At the r2SCAN+rVV10 level, monoclinic BiTeSe₄ [P2/m] shows a mean ε2 over 800–2500 nm (interband only, no Drude term) of 5.8. At the r2SCAN level, Y2Fe3Si [P63/mmc] shows a formation energy of -0.27 eV per atom. At the r2SCAN+U+rVV10 level, CsMgCo2Br8 [P-1] shows a total magnetic moment per atom of 0.00 Bohr magnetons per atom. According to r2SCAN, tetragonal Zr₄Co₃In₁₆ [P4/mmm] has a first-neighbor distance r(Co–In) of 2.44 Å, a dNN(In–In) of 2.86 Å and a first-neighbor distance r(Zr–In) of 3.13 Å. According to r2SCAN, tetragonal MgHf₂Nb [P4/mmm] has a Vzz(Mg) of -0.56 ×10²¹ V/m², an asymmetry parameter η of the Mg EFG tensor of 0.00, a magnitude of e²qQ/h at the Mg site of 2.68 MHz, a maximum magnesium nuclear quadrupole resonance (NQR) frequency of 0.803 MHz, a Vzz(Hf) of 8.82 ×10²¹ V/m² and an asymmetry parameter η of the Hf EFG tensor of 0.00. According to r2SCAN+SOC, orthorhombic Sr₄GaTaO₈ [Cmmm] has a spin-splitting energy ΔE (VB) of 0.00 meV, a spin-splitting parameter α of the valence band of 0.00 eV Å, a conduction-band spin splitting Δc of 0.00 meV and a spin-splitting parameter α of the conduction band of 0.00 eV Å. At the r2SCAN level, orthorhombic Sr₃Pd₂Ga₃ [Cmcm] shows a Vzz(Pd) of -6.65 ×10²¹ V/m², an asymmetry parameter η of the Pd EFG tensor of 0.60, a magnitude of e²qQ/h at the Pd site of 106 MHz and a maximum palladium nuclear quadrupole resonance (NQR) frequency of 30.0 MHz. At the r2SCAN level, petříčekite (copper diselenide) shows an imaginary dielectric function ε2 (interband only) at 3 eV of 9.0 and an imaginary dielectric function ε2 (interband only) at 5 eV of 6.8. According to r2SCAN, monoclinic Zn₄Al₃ [C2/m] has a plasma frequency ωp of 8.06 eV, an RMS Fermi velocity of 11.5 ×10⁵ m/s, a ρ0 × λ of 9.33 ×10⁻¹⁶ Ω m², a minimum plasma energy ħω_p of 7.41 eV, a ħω_p (max) of 8.59 eV and a product of resistivity and electron mean free path along the most favourable axis of 8.67 ×10⁻¹⁶ Ω m². At the r2SCAN level, monoclinic MnPd₄Al [C2/m] shows a worst-axis ρ0λ of 16.9 ×10⁻¹⁶ Ω m². According to r2SCAN, rhombohedral Mg₄Pd₃Cu [R-3m] has a worst-axis ρ0λ of 9.54 ×10⁻¹⁶ Ω m². According to r2SCAN, tetragonal Rh₂NbIn [P4/mmm] has a number of electrons in occupied 5p states per In atom of 2.1 and a mean energy of the filled indium 5p states measured from the Fermi level of -4.00 eV. At the r2SCAN+U level, Ca3MnFe2O8 [P21] shows a total magnetic moment per atom of 0.00 Bohr magnetons per atom. According to r2SCAN, tetragonal Ni₂Pt [I4₁/amd] has a first-neighbor distance r(Ni–Pt) of 2.55 Å and a dNN(Ni–Ni) of 2.56 Å. According to r2SCAN+U, monoclinic chromium(III) metaphosphate (CrP₃O₉) [P2₁/c] has a conduction-band effective mass of 4.20 m₀. According to r2SCAN, M-fergusonite erbium orthoniobate has a number of electrons in occupied 5d states per Er atom of 1.1, a mean energy of the filled erbium 5d states measured from the valence band edge of -2.96 eV, a number of electrons in occupied 4d states per Nb atom of 2.5, a mean energy of the filled niobium 4d states measured from the valence band edge of -3.47 eV, a number of electrons in occupied 2p states per O atom of 4.8 and a mean energy of the filled oxygen 2p states measured from the valence band edge of -2.17 eV.